Calculated properties

Hf3SnO8 in P-1 by r2SCAN => ΔE vs. C222 order -2.302 meV/atom
GaAlAs2 in C2, No. 5 by PBE => ΔE vs. C222 order -0.517 meV/atom
HfTi3O8 in P2/c, P2/c order with 25% unlike pairs by SevenNet-0+D3(BJ) (machine-learned potential) => ΔE vs. C222 order -2.655 meV/atom
ZrGe3O8 in P2/c, No. 13, P2/c order with 25% unlike pairs by rigid-ion Morse (force field) => ΔE vs. C222 order 1.617 meV/atom